Simulation summary

Task: estimate the r2SCAN+rVV10 result for Sr$_4$BiAt$_5$ (C2/m).
Answer: d$_{NN}$(Sr–Bi) 3.27 Å and d$_{NN}$(Sr–At) 3.37 Å

Q: What does r2SCAN+U give for KCuAsO$_4$ (I-4)?
A: The d$_{NN}$(As–O) is 1.69 Å, the d$_{NN}$(Cu–O) is 1.94 Å and the d$_{NN}$(K–O) is 2.65 Å.

Task: estimate the r2SCAN result for Pd$_4$Pt$_4$Sb (I4/mmm).
Answer: nearest-neighbour Pt–Pt distance 2.77 Å, nearest-neighbour Pd–Pd distance 2.78 Å and d$_{NN}$(Pt–Sb) 2.79 Å

Task: estimate the r2SCAN result for ZrMnSi$_2$ (Immm).
Answer: nearest-neighbour Si–Si distance 2.35 Å, d$_{NN}$(Mn–Si) 2.38 Å and d$_{NN}$(Zr–Si) 2.73 Å

Q: What does r2SCAN+rVV10 give for KAgNpBr$_6$ (P-31c)?
A: The d$_{NN}$(Np–Br) is 2.77 Å, the d$_{NN}$(Ag–Br) is 2.86 Å and the d$_{NN}$(K–Br) is 3.20 Å.

Task: estimate the r2SCAN result for RbAu(SO$_4$)$_2$ (C2/m).
Answer: d$_{NN}$(S–O) 1.44 Å, d$_{NN}$(Au–O) 2.01 Å and d$_{NN}$(Rb–O) 2.91 Å

Task: estimate the r2SCAN result for Y$_4$GaBi (C2/c).
Answer: d$_{NN}$(Y–Ga) 3.01 Å and d$_{NN}$(Y–Bi) 3.22 Å

Q: What does r2SCAN+U give for Sr$_2$CuAtO$_6$ (I4/m)?
A: The d$_{NN}$(Cu–O) is 1.98 Å, the d$_{NN}$(At–O) is 2.06 Å and the d$_{NN}$(Sr–O) is 2.65 Å.

Q: What does r2SCAN give for Bi$_4$MgO$_8$ (P-1)?
A: The d$_{NN}$(Mg–O) is 2.08 Å and the d$_{NN}$(Bi–O) is 2.13 Å.

Q: What does r2SCAN+rVV10 give for AgSn$_2$SbTe$_4$ (P2/m)?
A: The d$_{NN}$(Ag–Te) is 2.99 Å, the d$_{NN}$(Sb–Te) is 3.06 Å and the d$_{NN}$(Sn–Te) is 3.09 Å.

Task: estimate the r2SCAN result for Sc$_2$GaSi (P2$_1$/m).
Answer: d$_{NN}$(Ga–Si) 2.48 Å and d$_{NN}$(Sc–Si) 2.80 Å

Q: What does r2SCAN+rVV10 give for CaBi$_3$S$_6$ (P2$_1$/m)?
A: The d$_{NN}$(Bi–S) is 2.64 Å and the d$_{NN}$(Ca–S) is 2.91 Å.

Q: What does r2SCAN+U+rVV10 give for FePdBr$_6$ (C2/m)?
A: The d$_{NN}$(Pd–Br) is 2.48 Å and the d$_{NN}$(Fe–Br) is 2.52 Å.

Task: estimate the r2SCAN result for MgHfZrAg (P4mm).
Answer: d$_{NN}$(Mg–Ag) 2.84 Å, d$_{NN}$(Hf–Ag) 2.99 Å and d$_{NN}$(Hf–Zr) 3.08 Å

Q: What does r2SCAN give for Sc$_5$Ir (C2/m)?
A: The d$_{NN}$(Sc–Ir) is 2.70 Å and the nearest-neighbour Sc–Sc distance is 3.06 Å.

Task: estimate the r2SCAN result for Hf$_2$TiAu (P4/mmm).
Answer: d$_{NN}$(Hf–Au) 2.96 Å and d$_{NN}$(Hf–Ti) 2.98 Å

Task: estimate the r2SCAN result for Ca$_8$Au$_2$Bi (C2/m).
Answer: d$_{NN}$(Ca–Au) 3.00 Å and d$_{NN}$(Ca–Bi) 3.37 Å

Task: estimate the r2SCAN result for Ta$_2$Nb$_3$O$_{12}$ (Pbcn).
Answer: d$_{NN}$(Nb–O) 1.84 Å and d$_{NN}$(Ta–O) 1.95 Å

Q: What does r2SCAN give for Sr6Sn2Si (P-62m)?
A: The d$_{NN}$(Sr–Si) is 3.32 Å and the d$_{NN}$(Sr–Sn) is 3.34 Å.

Q: What does r2SCAN give for NaCrTiS$_4$ (Cm)?
A: The d$_{NN}$(Ti–S) is 2.35 Å, the d$_{NN}$(Cr–S) is 2.41 Å and the d$_{NN}$(Na–S) is 2.85 Å.

Task: estimate the r2SCAN+U result for Ni$_4$GeVO$_8$ (I-4m2).
Answer: d$_{NN}$(Ge–O) 1.78 Å, d$_{NN}$(V–O) 1.81 Å and d$_{NN}$(Ni–O) 2.05 Å

Task: estimate the r2SCAN+rVV10 result for Rb$_4$PtO$_2$ (R-3m).
Answer: d$_{NN}$(Pt–O) 2.07 Å and d$_{NN}$(Rb–O) 2.66 Å

Task: estimate the r2SCAN result for Sr$_4$LaZn$_5$ (P4/mmm).
Answer: d$_{NN}$(La–Zn) 3.24 Å and d$_{NN}$(Sr–Zn) 3.34 Å

Task: estimate the r2SCAN+rVV10 result for cubic perovskite RbPbCl3 (Pm-3m).
Answer: d$_{NN}$(Pb–Cl) 2.81 Å and d$_{NN}$(Rb–Cl) 3.97 Å